Computed values

| Crystal | Case | Theory | Remark | Result |
|---|---|---|---|---|
| CC(CF3)O on the (111) surface of rhodium | - | rev-vdW-DF2 | this method missed its lab check | formation energy (against CH4(g), H2O(g), HF(g) and H2(g)) 5.12 eV |
| O-O dimer formed by self-trapped holes (peroxide, defect charge +2) in a-InGaZnO4 at a reduced mass density of 5.53 g/cm³ | on atoms within a few Å of an O site at the top of the valence band, originally bonded to Ga at 1.82 Å, Zn at 2.03 Å, In at 2.05 Å, Fermi level at the conduction band minimum, against the perfect film | r²SCAN | a learned potential made the glass; not checked against measurements, and a related check on crystals missed; one site in one model | formation energy (charge +2) 2.63 eV |
| Nb(CO) on Si-terminated NbSi2(10-12) | - | optB88-vdW//rev-vdW-DF2 | the same calculation in rev-vdW-DF2 missed its lab check; the surface itself rearranges | formation energy (against Nb(s), CH4(g), H2O(g) and H2(g)) 1.08 eV |
| Ti(NH2)Cl adsorbate on the N/Ti-terminated TiN(100) facet | - | optB88-vdW//rev-vdW-DF2 | the same calculation in rev-vdW-DF2 missed its lab check | formation energy (against Ti(s), HCl(g), NH3(g) and H2(g)) -3.12 eV |